{"compound": "amorphous Ga-Zn oxide (Ga:Zn = 1:2)", "system": "Zn atom (bonded to 4 O; 2.96 Å from the defect) at an O vacancy holding one H (charge -1; as H on metal; the missing O was bonded to 1 Ga and 3 Zn; nearest metals Zn at 1.5 Å, Zn at 1.6 Å, Zn at 1.8 Å, Zn at 2.0 Å and Zn at 3.3 Å)", "method": "LAK on r2SCAN geometries", "remark": "such values missed their lab check; a learned potential made the glass; metals trap two of the electrons, and in HSE06 such forms are almost never as stable as charge +1", "quadrupole coupling C_Q of ⁶⁷Zn [MHz]": 20.8}
{"compound": "a free-standing (010) film of 4 cation layers cut from non-polar orthorhombic (Pbcn) HfO2", "system": "indexed on a 4.9 × 5.7 × 5.2 Å cell, bare", "method": "r2SCAN+rVV10", "remark": "not checked against measurements; the k-mesh can miss a band edge", "electron affinity (from the bulk band edge, mean of both faces) [eV]": 2.51}
{"compound": "a-SiO2 (4.1 OH/nm²)", "system": "tetrakis(dimethylamido)hafnium adsorbed on a full inhibitor layer of butanoic acid (bound by nPrCOOH + OH* → C4H7O2* + H2O; 3.4 per nm²), less one molecule per cell,, 1.45 nm² of surface per supercell", "method": "optB88-vdW//r2SCAN+rVV10", "remark": "not checked against measurements; one patch of a glass that a learned potential made; the slab has a lower form", "molecular adsorption energy (negative if bound) [eV]": -1.28}
{"compound": "CH2CNH(a) → CHCNH(a) + H(a) on the Rh(111) facet", "method": "RPBE//rev-vdW-DF2", "activation barrier from the adsorbed reactant [eV]": 0.74, "energy of the transition state relative to the gas-phase reactant [eV]": -0.51}